{"compound": "3C-SiC", "system": "oxygen-vacancy pair (O(C)–V(Si)), 3C polytype, charge 0, spin 1, about C3v symmetry, nucleus: O with 3 Si at 1.83 Å, part of the defect, 3.46 Å from the atom with the most spin", "method": "r2SCAN on HSE06 geometries", "remark": "in a test radical the isotropic part was over 25% off the all-electron value", "isotropic ¹⁷O hyperfine coupling a [MHz]": 4.28, "axial ¹⁷O hyperfine coupling b (A∥ = a + 2b) [MHz]": 0.06}
{"compound": "the gas-phase insertion TiF4 + SiCl2 → Ti(SiCl2F)F3", "method": "transition-state theory with Eckart tunneling on CCSD(T)//ωB97X-D3(BJ)", "remark": "the same calculation in ωB97M-V missed its lab check on rates; a lower saddle may exist; may be far slower at low pressure; its basis overbinds saddles with such heavy atoms, so the barrier is probably too low", "log10 of the rate constant in cm³ molecule⁻¹ s⁻¹ (100 °C, high-pressure limit)": -14.6, "log10 of the rate constant in cm³ molecule⁻¹ s⁻¹ (200 °C, high-pressure limit)": -14.5, "log10 of the rate constant in cm³ molecule⁻¹ s⁻¹ (300 °C, high-pressure limit)": -14.4, "log10 of the rate constant in cm³ molecule⁻¹ s⁻¹ (400 °C, high-pressure limit)": -14.3}
{"compound": "adlayer of dmap on Ni/Si-terminated NiSi(111)", "system": "1.54 nm² cell, dmap: 1-dimethylamino-2-propoxide", "method": "RPBE//rev-vdW-DF2", "remark": "not checked against measurements; the surface itself rearranges; a forced packing, past saturation", "mean formation energy per adsorbate (5.2 per nm², against CH4(g), H2O(g), NH3(g) and H2(g)) [eV]": 7.79}
{"compound": "reaction Ru(cod)(CO)3(g) + 2 H2(g) → Ru(s) + 4 C2H4(g) + 3 CO(g)", "system": "cod: 1,5-cyclooctadiene", "method": "r2SCAN+rVV10//rev-vdW-DF2", "remark": "this method missed its lab check, putting depositions too far uphill", "electronic reaction energy [eV]": 4.02, "reaction free energy with each gas at 1 bar (200 °C) [eV]": 0.48, "reaction free energy with each gas at 1 bar (300 °C) [eV]": -0.24, "reaction free energy with each gas at 1 bar (400 °C) [eV]": -0.94}
{"compound": "CuCl(g) + e⁻ → Cu(g) + Cl⁻(g)", "method": "r2SCAN-D4//ωB97X-D3(BJ)", "remark": "not checked against measurements", "thermochemical threshold energy at 0 K [eV]": 0.19}
{"compound": "amorphous InGaZnO4", "system": "Ga atom (bonded to 4 O; 3.71 Å from the defect) at an O vacancy (charge +2; the missing O was bonded to 1 In, 1 Ga and 1 Zn; nearest metals Ga at 2.1 Å, Zn at 2.1 Å, In at 2.5 Å, Ga at 3.0 Å and Zn at 3.4 Å)", "method": "r2SCAN", "remark": "not checked against measurements; a learned potential made the glass; without the cell's charged background, about 0.2 eV higher per unit of positive charge; with the core hole its sign may differ", "initial-state Ga 1s binding-energy shift (relative to its element's mean in the defect-free film) [eV]": -0.03, "initial-state Ga 1s binding-energy shift (relative to the same atom without the defect) [eV]": 0.16}
{"compound": "diamond-cubic Ge", "space_group": "Fd-3m", "system": "vacancy of Ge next to a vacancy of Ge, at the measured lattice, charge -1, spin 1/2, about Cs symmetry, nucleus: Ge with 3 Ge at 2.48 to 2.50 Å, with the most spin, mean of 2 alike", "method": "PBEsol on HSE06 geometries", "remark": "this charge is never the stable one; another electronic state than HSE06's; may be spin-contaminated", "net spin on the atom (in its Voronoi cell) [electrons]": 0.103}
{"compound": "Si₃₂C₁₆O₄₈H₃₂ model of organosilicate glass (SiCOH) in which one bridge in four is CH₂", "system": "one Xe atom", "method": "transition-state theory on rev-vdW-DF2 on r2SCAN+rVV10 geometries", "remark": "not checked against measurements; the glass is a bond-switching model; may hold only below about 10^4 Pa; uncertain by an order of magnitude or more; a real film may be far more permeable", "log10 of the permeability in mol/(m s Pa) (dilute gas, 25 °C, median over 5 cells)": -40.8}
{"compound": "a-In–Ga–Zn–O with cation ratio In:Ga:Zn = 1:1:2", "system": "O atom (bonded to 1 In, 2 Ga and 1 Zn; to 2 Ga and 2 Zn without the defect; 2.83 Å from the defect) at interstitial H (charge -1; as a hydroxyl; nearest metals Zn at 2.4 Å, Ga at 2.6 Å, Ga at 2.7 Å, Zn at 3.0 Å and Ga at 3.0 Å)", "method": "r2SCAN", "remark": "not checked against measurements; a learned potential made the glass; metals trap two of the electrons, and in HSE06 such forms are almost never as stable as charge +1; without the cell's charged background, about 0.2 eV higher per unit of positive charge; with the core hole its sign may differ", "initial-state O 1s binding-energy shift (relative to its element's mean in the defect-free film) [eV]": 0.34, "initial-state O 1s binding-energy shift (relative to the same atom without the defect) [eV]": -1.02}
{"compound": "non-crystalline In-Zn oxide of metal composition In:Zn = 1:1", "system": "In atom (bonded to 6 O; 2.34 Å from the defect) at an O vacancy (charge +2; the missing O was bonded to 4 In; nearest metals In at 2.1 Å, In at 2.3 Å, In at 2.3 Å, In at 2.6 Å and Zn at 3.0 Å)", "method": "r2SCAN", "remark": "not checked against measurements; a learned potential made the glass; without the cell's charged background, about 0.2 eV higher per unit of positive charge; with the core hole its sign may differ", "initial-state In 1s binding-energy shift (relative to its element's mean in the defect-free film) [eV]": -0.11, "initial-state In 1s binding-energy shift (relative to the same atom without the defect) [eV]": -0.15}
{"compound": "monoclinic HfO2", "space_group": "P21/c", "system": "interstitial P, in the lowest form on its migration path", "method": "PBEsol", "remark": "not checked against measurements", "lowest principal value of the elastic dipole (positive if it expands the crystal) (charge -1, Fermi level at the valence band top) [eV]": 5.2, "middle principal value of the elastic dipole (positive if it expands the crystal) (charge -1, Fermi level at the valence band top) [eV]": 14.4, "highest principal value of the elastic dipole (positive if it expands the crystal) (charge -1, Fermi level at the valence band top) [eV]": 23.8}
{"compound": "α-cristobalite SiO2(101) with 4.9 single silanols per nm²", "system": "C atom (in C8H19N2OW; bonded to 3 H and C; one of 6 alike) of the adsorbed product of the step O-W(NtBu)2(NMe2)* + H2O → O-W(NtBu)2(OH)* + HNMe2 (earlier: W(NtBu)2(NMe2)2 binds at O-H and loses NMe2 as HNMe2), coverage 0.61 per nm²", "method": "PBEsol ΔSCF on r2SCAN+rVV10 geometries", "remark": "its lab check passed, but had no case like this; the product may have lower forms", "core-level C 1s binding energy (from the vacuum level of the adsorbate-free surface, calibrated to one measured line) [eV]": 289.94}